Calculated properties

monoclinic ordered Cd₂Sn₀.₅Si₀.₅O₄ (#10), at a pressure of 3 GPa / DFT-PBEsol / volume 11.6 Å³/atom